First-principles data

Crystal  Symmetry  System  Method  Result
pyrochlore Mn₂O₇Sc₂  -  -  r2SCAN meta-GGA  mass density 4.72 g/cm^3; energy relative to competing phases -25 meV/atom; energy of cohesion 6.00 eV per atom
HSeZr  Cm  -  r²SCAN+rVV10  degree of current spin polarization (negative when minority-spin dominated) 0.00 %; root mean square Fermi velocity 2.43 10⁵ m/s; minimum plasma energy ħω_p over all directions 0.51 eV; resistivity scaling figure of merit ρ0 × λ 192.6 10⁻¹⁶ Ω m²; product of bulk resistivity and mean free path along the most favourable axis 118.6 10⁻¹⁶ Ω m²; resistivity times electron mean free path along the axis where the product is largest 525.9 10⁻¹⁶ Ω m²
Pr3Co13B2  P6/mmm  -  r2SCAN meta-GGA  mass density 8.32 g/cm^3; energy relative to competing phases 84 meV/atom; electronic DOS g(EF) 0.89 per eV per atom
intermetallic MgRh₂  P6₃/mmc  -  r²SCAN+rVV10  shear modulus G 59 GPa; elastic modulus (E) 159 GPa
scandium indium nitride Sc₃InN₂  P6₃/mmc  -  HSE06 hybrid DFT  magnetization M 0.0 μB per atom
pyrochlore Lu2V2O7  Fd-3m  -  Boltzmann equation in r²SCAN  mean fractional phonon linewidth ⟨Γ/ω⟩ at T = 300 K from r²SCAN 25.0 %
cesium telluride Cs₂Te  Pnma  -  optB86b-vdW  atomic volume 49 Å³ per atom
Y2NiIn8  P4/mmm  -  r2SCAN meta-GGA  atomic volume 23 Å³ per atom
AsCu₃S₂Se₂  Pmn2₁  temperature: 300  Boltzmann equation in the hybrid HSE06  direction-averaged lattice thermal conductivity κ_lat at 300 K from the HSE06 phonon BTE 2.31 W m-1 K-1; phonon thermal conductivity κph in the direction where it is lowest, from the Boltzmann equation with HSE06 at 300 K 2.02 W m-1 K-1; ratio of maximum to minimum directional lattice thermal conductivity at 300 K from the Boltzmann transport equation with HSE06 1.27; mean relative phonon linewidth at 300 K (BTE, HSE06) 4.14 %; relative coherence contribution to the lattice thermal conductivity at 300 K (BTE, HSE06) 5.89 %
tungsten iridium platinum boride W₂Ir₂PtB₅  Imm2  -  r2SCAN meta-GGA  atomic volume 11 Å³ per atom
NaAu3O4  Pm-3n  -  r2SCAN meta-GGA  bulk modulus K 161 GPa
strontium zinc silicide Sr₂Zn₆Si₃  P6̄2m  -  r2SCAN meta-GGA  bulk modulus K 68 GPa
orthorhombic CrO₃Y  -  -  r2SCAN meta-GGA  thermal-conductivity-weighted median phonon mean free path at 300 K from r2SCAN BTE calculations 64.4 nm; 4ph scattering rate Γ_4ph normalised by the total rate for heat-carrying modes at 300 K (BTE with r2SCAN force constants) 5.4 %
scandium palladium silicide Sc₂Pd₃Si₂  Pbam  -  r2SCAN meta-GGA  ΔEf -1.0 eV per atom
Fe10O11  P-1  -  r²SCAN+U  maximum magnetic moment on an individual atom 3.94 μB; saturation magnetization 0.00 T; E(lowest non-FM order) − E(FM) -54 meV per magnetic atom
Ag2CdSnTe4  I-4  -  r²SCAN+rVV10  shear modulus G 13 GPa; elastic modulus (E) 35 GPa